First-principles data

* SmPd2Ga3 (P6/mmm, No. 191): r²SCAN mass density 9.01 g cm⁻³, decomposition energy (negative if stable) 11 meV per atom, DOS at E_F 0.34 per eV per atom
* Bi6ZrO12 (R-3, No. 148): r²SCAN+rVV10 mass density 8.90 g cm⁻³, decomposition energy (negative if stable) 89 meV per atom, cohesive energy E_c 4.48 eV atom⁻¹, DOS at E_F 0.37 per eV per atom
* MoAl12 (Im-3): r²SCAN mass density 3.27 g cm⁻³, decomposition energy (negative if stable) 16 meV per atom, cohesive energy E_c 3.86 eV atom⁻¹, DOS at E_F 0.27 per eV per atom; vs observed: density 3.28 g/cm³ (pycnometric)
* MgRu4Si3 (P4/mmm, No. 123): r²SCAN mass density 8.38 g cm⁻³, decomposition energy (negative if stable) -2 meV per atom, cohesive energy E_c 5.69 eV atom⁻¹, DOS at E_F 0.41 per eV per atom
* ordered AlSe0.5S0.5 (P3m1, No. 156): vdW-DF-cx mass density 2.68 g cm⁻³, decomposition energy (negative if stable) 314 meV per atom
* B2 rhodium aluminide (Pm-3m, No. 221): r²SCAN mass density 8.17 g cm⁻³, decomposition energy (negative if stable) -177 meV per atom, cohesive energy E_c 5.68 eV atom⁻¹, DOS at E_F 0.22 per eV per atom; vs observed: density 8.1 g/cm³ (X-ray)
* Ti3Se2S4 (C2/m): r²SCAN+D4 mass density 3.86 g cm⁻³, decomposition energy (negative if stable) 4 meV per atom, DOS at E_F 0.04 per eV per atom
* ordered MgTe0.25Se0.75 (R3m, No. 160): r²SCAN mass density 3.42 g cm⁻³, decomposition energy (negative if stable) 24 meV per atom, cohesive energy E_c 3.43 eV atom⁻¹
* Sr2Bi2O2Te3 (C2/m, No. 12): r²SCAN mass density 6.48 g cm⁻³, decomposition energy (negative if stable) -32 meV per atom, cohesive energy E_c 3.81 eV atom⁻¹
* Ti3AlC (P4/mbm, No. 127), no spin: r²SCAN mass density 4.19 g cm⁻³, cohesive energy E_c 5.72 eV atom⁻¹, DOS at E_F 0.538 per eV per atom
* Sr2Ru3O8 (C2/m, No. 12): r²SCAN mass density 5.60 g cm⁻³, decomposition energy (negative if stable) 39 meV per atom, cohesive energy E_c 5.29 eV atom⁻¹
* GdZnAl (P63/mmc, No. 194): r²SCAN mass density 6.58 g cm⁻³, decomposition energy (negative if stable) 15 meV per atom, cohesive energy E_c 3.50 eV atom⁻¹, DOS at E_F 0.44 per eV per atom
* Gd2Ni2O5 (P4/mmm, No. 123): r²SCAN+U mass density 8.18 g cm⁻³, decomposition energy (negative if stable) 276 meV per atom
* Ni3V2O8 (nickel orthovanadate) (Cmce, No. 64): r²SCAN+U mass density 4.85 g cm⁻³, decomposition energy (negative if stable) -24 meV per atom; vs observed: density 4.86 g/cm³ (powder, X-ray density, X-ray and neutron diffraction)
* BaZn2O3 (Cmc21, No. 36): r²SCAN mass density 5.87 g cm⁻³, decomposition energy (negative if stable) 8 meV per atom, cohesive energy E_c 4.30 eV atom⁻¹
* Li2BiCo3O8 (P4332, No. 212), no spin: r²SCAN+U mass density 6.20 g cm⁻³
* NbV2C (Cmcm, No. 63): r²SCAN mass density 7.25 g cm⁻³, decomposition energy (negative if stable) 27 meV per atom, cohesive energy E_c 6.27 eV atom⁻¹, DOS at E_F 0.43 per eV per atom
* Bi6TaO12 (R-3, No. 148): r²SCAN mass density 9.27 g cm⁻³, decomposition energy (negative if stable) 48 meV per atom, cohesive energy E_c 4.51 eV atom⁻¹, DOS at E_F 0.49 per eV per atom
* HgGeSe (P21/m, No. 11): r²SCAN+rVV10 mass density 8.02 g cm⁻³, decomposition energy (negative if stable) 70 meV per atom, cohesive energy E_c 2.60 eV atom⁻¹, DOS at E_F 0.09 per eV per atom
* sulvanite-type copper tantalum telluride: r²SCAN mass density 6.91 g cm⁻³, decomposition energy (negative if stable) -92 meV per atom, cohesive energy E_c 3.91 eV atom⁻¹
* Y5Ge3 (P63/mcm, No. 193): r²SCAN mass density 5.46 g cm⁻³, decomposition energy (negative if stable) -41 meV per atom, cohesive energy E_c 4.97 eV atom⁻¹, DOS at E_F 0.48 per eV per atom; vs observed: density 5.4 g/cm³ (hexagonal)
* NaCd2Bi2 (P4/nmm, No. 129): r²SCAN+rVV10 mass density 7.06 g cm⁻³, decomposition energy (negative if stable) 104 meV per atom, cohesive energy E_c 1.87 eV atom⁻¹, DOS at E_F 0.20 per eV per atom
* LiTaO3 (lithium tantalate) (Pnma, No. 62): r²SCAN mass density 7.72 g cm⁻³, decomposition energy (negative if stable) 111 meV per atom, cohesive energy E_c 6.45 eV atom⁻¹; vs observed: LiTaO3 (R3c): density 7450 kg/m³ (single crystal, trigonal 3m)
* scheelite-type praseodymium arsenate: r²SCAN mass density 5.97 g cm⁻³, decomposition energy (negative if stable) -231 meV per atom